Q: What does r2SCAN give for an O atom (bonded to 2 In and 2 Zn; 3.09 Å from the defect) at an O vacancy with one H 4.1 Å away (charge -1; as H on metal; the missing O was bonded to 1 In and 3 Zn; the metals nearest to the vacant site are In at 1.4 Å, Zn at 1.8 Å, Zn at 2.1 Å, Zn at 2.7 Å and Zn at 3.3 Å) in amorphous In-Zn mixed oxide with a molar In-to-Zn ratio of 1:3 (remark: such values missed their lab check; a learned potential made the glass; it may ionize in a larger cell; metals trap two of the electrons, and in HSE06 such forms are almost never as stable as charge +1; the sign means little, as η is near 1)?
A: The C_Q (e²qQ/h) of ¹⁷O is -1.52 MHz and the η_Q is 0.91.

Task: estimate the rev-vdW-DF2 on r2SCAN+rVV10 geometries result for the reaction Si-O + CH3OH → Si-OCH3 + H-O of one molecule with one Si-O bond in amorphous Si-O-C network in which 9% of the atoms are C and none are H (model stoichiometry Si₄₂C₁₀O₆₄) (at one 1.66 Å bond picked as typical, with the attacked Si bonded to 3 O and 1 C, and the leaving O to 2 Si at an angle of 129° to the bond) (remark: the same calculation in r2SCAN+rVV10 missed its lab check on reaction energies; the glass is a bond-switching model).
Answer: ΔE_r with respect to the isolated gas molecule and the empty glass host (exothermic if < 0) 0.77 eV

Q: What does r2SCAN give for Fe on Ga's site next to Si on Ga's site in wurtzite GaN (space group P63mc) (charge 0, C1 symmetry, local vibrational mode: the 3rd highest of 8, mainly a stretch of N-Si) (remark: may lie within the host's longitudinal optical band)?
A: The proportion of the vibrational mode's kinetic energy carried by an N neighbour 1.79 Å away from the Si of the defect (greatest share of 3 such neighbours) is 0.55, the proportion of the vibrational mode's kinetic energy localised on the silicon of the defect is 0.12, the KE(N)/KE(mode) for N at 1.79 Å from defect Si (2nd highest ratio of 3 such atoms) is 0.11, the fraction of the mode's kinetic energy on an N atom 1.79 Å from the defect's Si (3rd largest fraction among 3 such atoms) is 0.03 and the fraction of the mode's kinetic energy on one N atom 1.74 Å from the defect Si atom is 0.02.

Task: estimate the ωB97X-D3(BJ) result for the gas-phase ligand exchange Ir(acac)3 + BH3 → IrH(acac)2 + BH2OC(CH3)(CHC(CH3)(O)) (acac: acetylacetonate).
Answer: reaction entropy ΔS_r (298 K, 1 bar) 47.2 J/(mol K) and zero-point vibrational energy contribution to the heat of reaction 11.6 kJ mol⁻¹

Task: estimate the HSE06 result for the O–Al complex (Oᵢ–Al_{Zn}) in InGaZnO₄ (indium gallium zinc oxide) (space group P2/m, monoclinic) (with its cations ordered, net spin 1 μB at charge 0 and 0 μB at charge -1) (remark: one charge is never the lowest (negative U); such energies were too low in their lab check).
Answer: vertical optical ionization energy, electron to the conduction band, initial charge state -1 2.51 eV and photon energy of vertical emission on hole capture at charge -1, if radiative 0.51 eV

Q: What does r2SCAN give for an O atom (bonded to 3 In and 1 Ga at 1.83 to 2.26 Å) (the higher in coupling of 2 such) in amorphous In-Ga mixed oxide with a molar In-to-Ga ratio of 2:1 (defect-free, quenched sample 3) (remark: such values missed their lab check; a learned potential made the glass)?
A: The C_Q (e²qQ/h) of ¹⁷O is -1.48 MHz and the η_Q is 0.59.

Q: What does DD-RSH-CAM give for substitutional N on the As site (N_{As}) in indium aluminum arsenide (InAl₃As₄) (space group P4̄3m, cubic) (an ordered alloy) (remark: this charge state isn't settled)?
A: The nearest-neighbour N–Al distance, charge state 0 is 1.98 angstrom, the nitrogen displacement from the lattice site in the 0 charge state is 0.06 angstrom, the nearest-neighbour N–Al distance, charge state -1 is 1.95 angstrom, the nitrogen displacement from the lattice site in the -1 charge state is 0.19 angstrom, the nearest-neighbour N–Al distance, charge state -2 is 1.85 angstrom and the nitrogen displacement from the lattice site in the -2 charge state is 0.57 angstrom.

Q: What does r2SCAN give for migration of the Be interstitial in zincblende zinc(II) sulfide (path: the lowest for long-range travel, charge +2) (remark: not checked against measurements)?
A: The barrier height for migration is 1.30 eV, the ΔV_m (> 0 if the migration barrier rises under compression) is 1.3 Å³, the minimum ∂E_m/∂ε_biax over orientations, (001) plane, tensile strain positive is -13 meV/%, the strain derivative of the migration barrier for biaxial strain in the (001) plane (tensile positive), maximum over orientations is 2 meV/%, the minimum strain derivative of the migration barrier over orientations, uniaxial stress along [110] (tensile strain positive) is -26 meV/% and the largest (most positive) strain coefficient of the migration energy among orientations, under uniaxial tension along [110] is 20 meV/%.

Task: estimate the HSE06 ΔSCF on r2SCAN geometries result for an O atom (of a hydroxyl; neighbours In at 2.16 Å (which has 5 O), In at 2.24 Å (5 O), In at 2.65 Å (5 O); H at 0.974 Å; 0.97 Å from the defect) at an O vacancy holding two H (charge +2; as one H on metal and a hydroxyl; the missing O was bonded to 2 In, 1 Ga and 1 Zn; nearest metals Zn at 2.0 Å, In at 2.2 Å, In at 2.3 Å, Ga at 2.5 Å and In at 3.4 Å) in amorphous In-Ga-Zn oxide (In:Ga:Zn = 1:2:1) (remark: a learned potential made the glass; without the cell's charged background, about 0.2 eV higher per unit of positive charge).
Answer: O 1s core-level shift (CLS) from the mean O binding energy in the pristine film 1.93 eV

Task: estimate the rev-vdW-DF2 result for the elementary step CH₃CH(CH₃)OH* → CH₃CH(CH₂)OH* + H* on I-covered Mo(110) with 5.3 preadsorbed I atoms per nm² (1.12 nm² cell) (remark: the barrier may be too high, as the path starts above the reactants' lowest state).
Answer: stretched C-H bond length in the TS geometry (bond breaking) 1.53 angstrom, magnitude of the imaginary frequency at the transition state in the rigid-slab approximation 976 cm^-1, q_Bader(ads) at the TS -0.43 e and zero-point energy contribution to the forward activation barrier -0.17 eV

Q: What does r2SCAN+rVV10 give for one NH3 molecule in borosilicate glass (Si₃₀B₈O₇₂ model, Si:B = 15:4) (at one cell's lowest site, centred 2.08 Å from the nearest atom of the undisturbed glass, closest contact N to B 1.64 Å, at rest) (remark: the glass is a bond-switching model)?
A: The highest harmonic vibrational wavenumber of the guest in the rigid glass is 3520 cm^-1, the harmonic vibrational frequency of the guest's 2nd highest mode with the glass atoms frozen is 3450 cm^-1, the 3rd highest harmonic vibrational wavenumber of the guest in the rigid glass is 3330 cm^-1, the 4th highest harmonic frequency of the guest (host atoms fixed) is 1650 cm^-1, the 5th highest harmonic frequency of the guest (host atoms fixed) is 1600 cm^-1 and the 6th highest harmonic frequency of the guest (host atoms fixed) is 1370 cm^-1.

Q: What does r2SCAN+rVV10 give for Sc-doped, O-deficient tetragonal Hf₀.₇₅Zr₀.₂₅O₂ (P42/nmc) with Sc on 12.5% of cation sites and compensating vacancies on 3.12% of O sites (stress-free, one quasi-random Hf21Zr7Sc4O62 cell) (remark: not checked against measurements)?
A: The bulk modulus (Voigt–Reuss–Hill average) is 161 GPa and the shear modulus G (VRH) is 64 GPa.

Task: estimate the HSE06 result for substitutional Mo on the Ti site (Mo_{Ti}) in rutile titania (charge 0, spin 1, about C2h symmetry, nucleus: Mo with 6 O at 1.97 to 2.05 Å, part of the defect and with the most spin) (remark: not checked against measurements).
Answer: quadrupole coupling constant e²qQ/h of ⁹⁵Mo 4.52 MHz and quadrupolar asymmetry parameter η_Q 0.11

Q: What does r2SCAN give for an O atom (bonded to 1 In and 2 Ga; 2.60 Å from the defect) at an O vacancy with one H 3.7 Å away (charge -1; as H on metal; the missing O was bonded to 1 In, 1 Ga and 1 Zn; the metals nearest to the vacant site are In at 2.2 Å, In at 2.6 Å, Ga at 3.3 Å, Zn at 3.6 Å and Ga at 3.8 Å) in amorphous mixed oxide of indium, gallium and zinc in the atomic proportions 2:1:1 (remark: such values missed their lab check; a learned potential made the glass; it may ionize in a larger cell; metals trap two of the electrons, and in HSE06 such forms are almost never as stable as charge +1; includes a lasting rearrangement of the glass)?
A: The C_Q (e²qQ/h) of ¹⁷O is 4.67 MHz and the η_Q is 0.20.

Task: estimate the RPBE//r2SCAN+rVV10 result for the reaction O-Ta(NtBu)(NEtMe)2* + H2O → O-Ta(NtBu)(NEtMe)(OH)* + HNEtMe (co-reactant's ligand exchange; following O-H* + Ta(NtBu)(NEtMe)3 → O-Ta(NtBu)(NEtMe)2* + HNEtMe; the grafted Ta is bonded to one O of the surface) on α-cristobalite SiO₂(101) at a hydroxyl coverage of 4.9 nm⁻² (one OH per silanol Si) (1.63 nm² cell) (remark: r2SCAN+rVV10 missed its lab check on barriers; a higher saddle may lie on the way; a lower path may exist; the reference surface relaxed to a lower form).
Answer: reaction barrier with respect to the adsorbed initial state 0.61 eV, E_TS relative to the separated reactants 0.35 eV and reverse activation energy relative to the adsorbed products 0.51 eV

Task: estimate the optB88-vdW//rev-vdW-DF2 result for the reaction 2 Ni(acac)2(g) + 7/2 [Al(N(CH3)2)3]2(g) + 13/2 H2(g) → Ni2Al3(s) + 4 Al(N(CH3)2)2(acac)(g) + 13 HN(CH3)2(g) (acac: acetylacetonate) (remark: this method missed its lab check, putting depositions too far uphill).
Answer: electronic contribution to the reaction energy -0.35 eV, Δ_rG at 200 °C, p_i = 1 bar for every gas -5.16 eV, Δ_rG at 300 °C, p_i = 1 bar for every gas -6.33 eV and Δ_rG at 400 °C, p_i = 1 bar for every gas -7.46 eV